DFT results

InAlP<sub>2</sub> in I-42d by DFT (r2SCAN) => specific heat at 300 K 0.424 J/(g K)
Ba<sub>5</sub>Zn<sub>2</sub>(BO<sub>3</sub>)<sub>4</sub>F<sub>2</sub> in C2/c, temperature: 300 K by DFT (r2SCAN) => frequency below which heat is carried (50%) 35 cm-1, frequency below which heat is carried (90%) 85 cm-1
CaRu<sub>2</sub>O<sub>6</sub> in P-31m, temperature: 600 K by DFT (r2SCAN) => median free path (heat carriers) 10 nm, median speed (heat carriers) 2.8 km/s, median lifetime (heat carriers) 3.5 ps
BaHfS3 in Pnma by r²SCAN+SOC => undoped conductivity over relaxation time (a, 900 K) 0.0013 ×10¹⁸ per Ω m s, undoped conductivity over relaxation time (b, 900 K) 0.0017 ×10¹⁸ per Ω m s, undoped conductivity over relaxation time (c, 900 K) 0.0012 ×10¹⁸ per Ω m s
double perovskite Sr<sub>2</sub>GdNbO<sub>6</sub> by DFT (r2SCAN) (remark: without LO-TO splitting) => highest zone-center phonon 770 cm⁻¹
Mg<sub>3</sub>SeS<sub>2</sub> in Cc by DFT (r2SCAN) => mean on site force constant (Mg) 107 N/m, mean on site force constant (Se) 117 N/m, mean on site force constant (S) 124 N/m
Sr<sub>3</sub>AlSbO<sub>7</sub> in I4mm by hybrid DFT (HSE06) => electronic permittivity 3.49, refractive index 1.87, birefringence 0.019, reflectance below the gap 0.092, electronic polarisability 17.1 Å³ per formula unit
ScGe<sub>2</sub>TaO<sub>8</sub> in I-4m2 by DFT (r2SCAN) => electronic permittivity 4.36, ionic permittivity 11.8, refractive index 2.09, birefringence 0.114, reflectance below the gap 0.124, electronic polarisability 16.9 Å³ per formula unit